Calculated properties

Within optB88-vdW, TiPd2Ag [Fm-3m] (remark: doubtful: it includes the strain energy of another functional's geometry) is found to have a formation energy from the elements of -0.32 eV atom⁻¹. cubic NaMgF3 was studied in r²SCAN, where its aggregate shear-wave velocity V_S equals 4.049 km s⁻¹ and its Debye temperature from elastic constants equals 588.5 K. PtPdNiSi6 [Imm2] was studied in optB88-vdW, where its electronic density of states near the Fermi level (within about 0.2 eV) equals 0.301 states/eV per atom. HfZrN2 [P4/mmm] (on the lattice of HfTiN2) was studied in revPBE (remark: without LO-TO splitting), where its top zone-centre optical mode equals 586 cm^-1.